DFT results

freestanding rutile-type GeO₂ (P42/mnm) nanosheet with (110) faces and a thickness of 4 cation layers, cell: 2×1, cell area: 36 Å², H₂O uptake: 5 per face per cell
functional: r2SCAN+rVV10
remark: not checked against measurements
cation layer 1–2 spacing (surface layer = 1, avg. of both sides): 3.116 Å
cation layer 2–3 spacing (surface layer = 1, avg. of both sides): 3.115 Å

SiHF adsorbed on Ir(111)
functional: r2SCAN+rVV10//rev-vdW-DF2
remark: the same calculation in rev-vdW-DF2 missed its lab check
E_form (ref. HF(g), SiH₄(g), H₂(g)): -3.24 eV

otherwise bare (001) surface of tetragonal β-Mo₂N-type W₂N with adsorbed H₂S, coverage 0.68 per nm², reacted: split into S (on W) and 2 × H (on W), 2 S-H bonds opened
functional: RPBE
remark: the same calculation in r2SCAN+rVV10 missed its lab check; the product may have another structure in this method; the clean slab may have lower forms; the surface is metastable, as it has a lower form; other products may be lower
reactive adsorption energy from the gas (negative if exothermic): -2.98 eV

m-zirconium dioxide, Si atom occupying a Zr lattice site, charge 0, C1 symmetry, local vibrational mode: the 3rd highest of 3
functional: r2SCAN meta-GGA
remark: its lab check passed, but had no case like this; the structure may be metastable in r2SCAN; may lie within the host's longitudinal optical band
mode frequency (harmonic): 835 cm-1
harmonic LVM frequency ω with ³⁰Si instead of ²⁸Si as the defect Si atom: 825 cm-1

Ag adatom on Pd(111)
functional: transition-state theory on r2SCAN+rVV10 with PBEsol's prefactor
remark: this method missed its lab check on barriers; the slab's magnetism may be an artefact; only a scale, as the barrier is under 3 kT
rate constant k_hop(100 °C) per path, easiest direction: 9.7e+10 s⁻¹
rate constant k_hop(250 °C) per path, easiest direction: 2.1e+11 s⁻¹
rate constant k_hop(400 °C) per path, easiest direction: 3.2e+11 s⁻¹

nitrogen substituting for oxygen in amorphous indium gallium zinc oxide (In:Ga:Zn = 1:1:2), charge -1, as a nitride ion, with N bonded to Ga at 1.83 Å, Ga at 1.87 Å, Zn at 1.92 Å, In at 2.26 Å
functional: r2SCAN meta-GGA
remark: a learned potential made the glass
ω_max of the defect (harmonic, host fixed): 792 cm-1
Bader charge on that N atom: -1.62 e

bare Ru(0001) surface, reaction C5HF6O2* + H2 → Hhfac + H* at a full inhibitor layer of hexafluoroacetylacetone (enol) (bound by Hhfac → C5HO2F6* + ½ H2; 2.5 per nm²), lateral cell area: 1.57 nm²
functional: rev-vdW-DF2//r2SCAN+rVV10
remark: r2SCAN+rVV10 missed its lab check on layers' densities and losses; the adsorbed molecule has a nearly broken bond
activation energy from the adsorbed state: 0.47 eV

bcc-Mo Σ19 (116)[11̄0] symmetric tilt grain boundary containing N, interstitial, 3.27 solute atoms/nm²
functional: r2SCAN + Landauer transport
remark: this method missed its lab check on pure metals' clean boundaries; may not be converged; the boundary changed form in its last relaxation
added area-specific resistance vs. the undoped boundary: 0.133 fΩ m²
areal resistance: 0.984 fΩ m²
average probability of electron reflection: 54.9 %
specific Landauer conductance (per unit area): 0.5586 ×10¹⁵ S/m²

CaNi₂Ge₂ (I4/mmm), J ∥ [010] on (100), single crystal, Fuchs-Sondheimer-type diffuse surfaces with p = 0
functional: r2SCAN + a Boltzmann size-effect model
remark: not checked against measurements; its bulk resistivity comes from a calculation that missed its lab check
resistivity of a 5 nm wide square wire at 295 K: 36.9 μΩ cm
resistivity of a 10 nm wide square wire at 295 K: 28.1 μΩ cm
resistivity of a 20 nm wide square wire at 295 K: 23.6 μΩ cm

SiBr₂ surface species on an MoSi₂(112) slab (tetragonal, Si-terminated)
functional: rev-vdW-DF2
remark: this method missed its lab check
Ead (negative = bound): -2.22 eV
E_form (ref. HBr(g), SiH₄(g), H₂(g)): -2.44 eV

Sc-doped wurtzite GaN with Sc on 16.7% of cation sites, (0001) film, -1% epitaxial strain, one Ga₄₀Sc₈N₄₈ SQS supercell, single-domain state
functional: DFT-LDA
remark: the same calculation in r2SCAN+rVV10 missed its lab check
piezoelectric modulus d33,f of a laterally clamped film along the surface normal: 3.01 pm/V

amorphous phase of In-Ga-Zn-O with 1:4:1 cation stoichiometry, O atom (bonded to 1 In and 2 Ga; 3.02 Å from the defect) at an O vacancy holding two H (charge 0; as two H on metals; the missing O was bonded to 1 In and 2 Ga; nearest metals Ga at 2.1 Å, Ga at 2.4 Å, In at 2.5 Å, Ga at 2.9 Å and Ga at 3.3 Å)
functional: r2SCAN meta-GGA
remark: not checked against measurements; a learned potential made the glass; with the core hole its sign may differ
ΔEB(O 1s, initial state) with respect to the pristine-film O average: -0.41 eV
initial-state O 1s core-level shift (CLS) from the same atom's binding energy in the pristine structure: -0.13 eV

free-standing (111) slab of nonpolar orthorhombic (Pbcn) HfO₂ with 5 cation layers, Miller indices referred to a 4.9 × 5.7 × 5.2 Å cell, under -1.5% biaxial strain, clean surfaces
functional: r2SCAN+rVV10
remark: not checked against measurements; the film left that phase as it relaxed, and what it became depends on the search
average net cation charge from Bader analysis in cation layer 1 from the surface, mean of both surfaces: 2.61 e
average net cation charge from Bader analysis in cation layer 2 from the surface, mean of both surfaces: 2.65 e
average net cation charge from Bader analysis in cation layer 3 from the surface, mean of both surfaces: 2.64 e

MoBr₂(a) → MoBr(a) + Br(a) on the Si-terminated (110) face of Mo₃Si
functional: optB88-vdW//rev-vdW-DF2
remark: this method puts whole depositions too far uphill
reaction energy with each species adsorbed separately: 0.30 eV

thermal ALD of NiAl on Al/Ni-terminated NiAl(110) from Ni(tmeda)Cl2, then AlH(CH3)2, doses: 10 Pa for 2 s then 100 Pa for 10 s, with 5 s purges, tmeda: tetramethylethylenediamine
functional: a mean-field microkinetic model on r2SCAN+rVV10//rev-vdW-DF2 (worse than guessing on published processes)
remark: this model missed its lab check; the model has no sink for the precursor's carbon, so any that stays limits growth; the precursor may be bound too weakly, as this method favours another spin; saturation is unsure, as dense layers rebuild the surface; no growth of NiAl, with solid C favoured; that may be false, as this functional puts deposition too far uphill; the co-reactant alone keeps depositing its own metal; not yet steady
net Al gain per ALD cycle at a substrate temperature of 300 °C: 0.29 atoms/nm²
net Ni gain per ALD cycle at a substrate temperature of 300 °C: 0.00 atoms/nm²

LaNi₂Al₃ (Cmcm), r2SCAN-optimized geometry, lattice parameters a > b > c
functional: LAK + Boltzmann transport with a constant relaxation time
remark: the same calculation in r2SCAN missed its lab check on Hall coefficients for a constant mean free path; the mean Hall coefficient's sign depends on the scattering that is assumed
low-field ordinary Hall constant at 295 K for a field applied along the a direction (positive if hole-like): 5.24 ×10⁻¹⁰ m³/C
ordinary Hall effect (OHE) coefficient in a weak b-axis magnetic field at 295 K (negative for electrons): 3.42 ×10⁻¹⁰ m³/C
RH (ordinary, B → 0, B ∥ c, T = 295 K, negative if electron-like): -5.47 ×10⁻¹⁰ m³/C
ordinary Hall coefficient R0 in the weak-field limit at 295 K, averaged over directions (negative for electron-like carriers): 1.06 ×10⁻¹⁰ m³/C

the gas-phase dissociation CuCp(OH2)⁻ (in loosely held pieces) → Cu(OH2)⁻ (as loosely held pieces) + Cp
functional: ωB97M-V//ωB97X-D3(BJ)
remark: not checked against measurements
dissociation energy D_0: 1.95 eV

hydroxylated α-cristobalite SiO₂(101) (single silanols, 4.9 OH/nm²), band of the skeletal bend at Mo bonded to three N and O (mixed with the skeletal bend at C bonded to three C and N; the lower in wavenumber of 2 such; 2 modes per cell) at the reacting site after the step O-H* + Mo(NtBu)2(NMe2)2 → O-Mo(NtBu)2(NMe2)* + HNMe2, lateral cell size 1.6 nm²
functional: r2SCAN+rVV10
remark: such values missed their lab check in r2SCAN+rVV10; the product may have lower forms; less sure, as it couples to atoms that were held
min. harmonic freq. in the band: 508 cm-1
harmonic vibrational frequency of the band's highest mode: 533 cm-1
harmonic vibrational frequency for an electric field normal to the surface: 532 cm-1
band position (harmonic, electric vector parallel to the surface): 518 cm-1

Ga-Zn-O in the amorphous phase (Ga:Zn at. ratio 2:1), O atom (neighbours Ga at 1.83 Å (which has 4 O), Ga at 1.83 Å (4 O), Zn at 2.07 Å (4 O); 2.55 Å from the defect) at an O vacancy (charge +1; the missing O was bonded to 2 Ga and 2 Zn; nearest metals Ga at 2.2 Å, Ga at 2.3 Å, Zn at 2.4 Å, Zn at 2.6 Å and Ga at 3.5 Å)
functional: HSE06 on r2SCAN geometries
remark: not checked against measurements; a learned potential made the glass; this form is never the stable one in HSE06
isotropic component of the ¹⁷O hyperfine tensor: -36.9 MHz
¹⁷O hyperfine principal value (smallest in magnitude): -29.4 MHz
principal ¹⁷O hyperfine coupling constant of intermediate magnitude: -29.6 MHz
¹⁷O HFC tensor principal value of greatest magnitude: -51.7 MHz

pseudomorphic Cu on Re(0001)
functional: DFT (PBEsol)
remark: the same calculation in r2SCAN+rVV10 missed its lab check on wetting
ΔEf (ML 1) per atom vs. unstrained bulk metal, negative for wetting: -0.12 eV
energy change per atom on transferring metal from its unstrained bulk to monolayer 2: 0.03 eV
energy change per atom on transferring metal from its unstrained bulk to monolayer 3: 0.13 eV
Δγ = (EML/sub − E_sub − N E_bulk)/A: -0.30 J m⁻²
first-layer binding energy per atom with respect to isolated gas-phase atoms (positive if bound): 4.20 eV
energy of the substrate-capped first monolayer relative to the uncapped overlayer, per film atom: 1.11 eV

3C-SiC (F-43m), B on C's site next to P on Si's site, in its lowest form at each charge
functional: HSE06 hybrid DFT
remark: not checked against measurements
lowest principal value of the defect elastic dipole, q = +1, Fermi energy at the valence-band maximum (expansion positive): -2.8 eV
P2 (principal elastic dipole components ordered P1 ≤ P2 ≤ P3, positive = expansive), q = +1, EF = E_VBM: 5.7 eV
largest elastic dipole eigenvalue at charge +1, Fermi energy at the valence-band maximum (positive if the lattice expands): 6.6 eV

SiCl₄(a) → SiCl₃(a) + Cl(a) on the Si-terminated (111) face of NiSi₂
functional: harmonic transition-state theory on optB88-vdW//rev-vdW-DF2
remark: the same calculation in rev-vdW-DF2 missed its lab check on barriers
log10 of the forward rate constant in s⁻¹ at 200 °C: 5.8
log10 of the forward rate constant in s⁻¹ at 300 °C: 7.0
log10 of the forward rate constant in s⁻¹ at 400 °C: 7.8
300 °C reverse rate constant per site at unit coverages, log10(k/s⁻¹): -2.5
log₁₀ of the surface reaction probability per collision from the gas phase at 300 °C: -4.6

the gas-phase ligand exchange TaF5 + AlCl3 → TaClF4 + AlCl2F
functional: collision-limit rate theory on ωB97M-V//ωB97X-D3(BJ)
remark: not checked against measurements; no saddle was found, and the real rate may be far lower; the pair may be trapped as a complex
log₁₀ of an upper limit to the reaction efficiency per collision at 100 °C in the high-pressure limit: -0.5
log₁₀ of an upper limit to the reaction efficiency per collision at 200 °C in the high-pressure limit: -0.3
log₁₀ of an upper limit to the reaction efficiency per collision at 300 °C in the high-pressure limit: -0.3
log₁₀ of an upper limit to the reaction efficiency per collision at 400 °C in the high-pressure limit: -0.2

1L-HfSe₂ on polar 1L-Ga₂Se₃ (α-In₂Se₃ type), 1×1 top layer, 1×1 polar bottom layer strained to fit, its intrinsic dipole pointing to HfSe₂ above its fourfold side
functional: optB86b-vdW
remark: not checked against measurements; rough, as the gap is nearly or fully closed
valence band offset (HfSe₂ VBM minus polar-layer VBM): -0.481 eV
valence-band maximum (VBM) energy of HfSe₂ aligned to the vacuum beneath the polar layer: -6.462 eV
CBM offset ΔE_CBM of HfSe₂ referenced to the polar layer: -1.040 eV
HfSe₂ conduction band edge position versus the vacuum level outside the polar layer's bottom surface: -5.984 eV

Si–O bond cleavage in Si(OSiH₃)(OH)F-OSiH₃ (a cluster model of SiO₂) by HF₂⁻ in aqueous solution, extra explicit waters: 3, etchant: 1 M, mechanism: associative
functional: PBE0-D3(BJ)/SMD//B3LYP-D4
remark: this method missed its lab check
activation free energy at 25 °C (largest rise from the reactants or any earlier minimum): 50.1 kJ/mol
log10 of the reaction rate per bond in 1/s from the Eyring equation at 25 °C with 1 M etchant: 4.0

antiparallel bilayer of WSi2N4 on MoSi2N4 in AbBcBbA AcCbCcA stacking, stacking listed bottom to top, anions in uppercase, layers strained to a common in-plane lattice constant
functional: optB86b-vdW
remark: not checked against measurements
ΔV (top vacuum − bottom vacuum): 1.3 mV

wurtzite AlN with La on 8.33% of the cation sites, with the dopants filling whole columns along c, stress-free, Al44La4N48 cell, single domain
functional: DFT-LDA
remark: the same calculation in r2SCAN+rVV10 missed its lab check
piezo coefficient d33: 4.2 pm/V
piezo coefficient d31: -2.1 pm/V
piezo coefficient d15: -5.9 pm/V
clamped-film piezoelectric coefficient d33,f along c: 3.11 pm/V

V_O in amorphous In-Ga-Zn-O (In:Ga:Zn = 10:1:1 at. ratio)
functional: HSE06 (relaxed in HSE06)
remark: a learned potential made the glass; probably too shallow; leaves out levels buried in the valence band; some of its traps are shallow in r2SCAN, and may ionise in a larger cell
σ(occupied KS defect level) over sites, q = 0: 0.35 eV

amorphous phase of In-Ga-Zn-O with 1:3:2 cation stoichiometry, H that isn't a hydroxyl's at an O vacancy holding one H (charge 0; with one electron trapped on metals)
functional: HSE06 on r2SCAN geometries
remark: not checked against measurements; a learned potential made the glass; such forms are almost never the stable ones; some sites may ionize in a larger cell
isotropic ¹H hyperfine coupling (mean over the 6 sites where it's bonded to 1 Ga and 1 Zn): 72 MHz

amorphous phase of In-Ga-Zn-O with 4:2:3 cation stoichiometry, In atom (bonded to 5 O; 3.81 Å from the defect) at an O vacancy holding one H (charge +1; as H on metal; the missing O was bonded to 3 In and 1 Zn; nearest metals In at 2.1 Å, In at 2.3 Å, Zn at 2.4 Å, In at 2.7 Å and Zn at 3.1 Å)
functional: r2SCAN meta-GGA
remark: not checked against measurements; a learned potential made the glass; without the cell's charged background, about 0.2 eV higher per unit of positive charge; with the core hole its sign may differ
ΔEB(In 1s, initial state) with respect to the pristine-film In average: -0.02 eV
initial-state In 1s core-level shift (CLS) from the same atom's binding energy in the pristine structure: 0.20 eV

the gas-phase reaction Te(CF3)Cl → TeCl + CF3
functional: a collision-limit estimate on r2SCAN-D4//PBE0-D3(BJ)
remark: not checked against measurements; spin-orbit coupling is treated only roughly
upper-limit estimate of log10(k∞ / s⁻¹) at T = 200 °C: -2.5
upper-limit estimate of log10(k∞ / s⁻¹) at T = 300 °C: 1.1
upper-limit estimate of log10(k∞ / s⁻¹) at T = 400 °C: 3.6

gaseous BEtCl2, name: dichloro(ethyl)borane
functional: binary-encounter-Bethe (BEB) theory on Hartree-Fock orbitals with an ωB97M-V threshold
remark: not checked against measurements
peak electron-impact TICS: 13.2 Å²
energy of the electron-impact ionisation cross-section maximum: 73 eV